DD-PBE0 on HSE06 geometries predicts that the complex formed by a scandium-for-hafnium substitution and an yttrium-for-hafnium substitution in ZrHfO<sub>4</sub> (space group No. 7) (polar orthorhombic phase, Hf and Zr in alternate (001) planes, charge -1, spin 1/2, about C1 symmetry, nucleus: Sc with 7 O at 2.05 to 2.32 Å, part of the defect, 2.05 Å from the atom with the most spin) (remark: not checked against measurements; this charge is never the stable one) has an eQV_zz/h at the ⁴⁵Sc nucleus of 17.7 MHz.
HSE06 hybrid DFT predicts that the complex formed by a scandium-for-zirconium substitution and hydrogen at an interstitial site in monoclinic ZrO<sub>2</sub> (space group No. 14) (charge +1, spin 1/2, about C1 symmetry, nucleus: Sc with 7 O at 2.11 to 2.27 Å and 1 H at 2.28 Å, part of the defect, 2.27 Å from the atom with the most spin) (remark: not checked against measurements; a lower, rearranged state exists) has an eQV_zz/h at the ⁴⁵Sc nucleus of 9.80 MHz and an asymmetry parameter of the electric-field-gradient (EFG) tensor of 0.63.
HSE06 hybrid DFT predicts that the complex formed by a fluorine-for-oxygen substitution and a scandium-for-hafnium substitution in baddeleyite-type HfO<sub>2</sub> (charge +1, spin 1/2, on the O site with 3 Hf at a mean 2.08 Å, about C1 symmetry, nucleus: Sc with 6 O at 2.09 to 2.21 Å and 1 F at 2.19 Å, part of the defect, 2.16 Å from the atom with the most spin) (remark: not checked against measurements) has an eQV_zz/h at the ⁴⁵Sc nucleus of -16.6 MHz and an asymmetry parameter of the electric-field-gradient (EFG) tensor of 0.52.
HSE06 hybrid DFT predicts that the complex formed by a boron-for-gallium substitution and a scandium-for-gallium substitution in GaN (charge +1, spin 1/2, about Cs symmetry, nucleus: Sc with 4 N at 2.05 to 2.16 Å, part of the defect, 3.17 Å from the atom with the most spin) (remark: not checked against measurements) has an eQV_zz/h at the ⁴⁵Sc nucleus of -11.4 MHz and an asymmetry parameter of the electric-field-gradient (EFG) tensor of 0.04.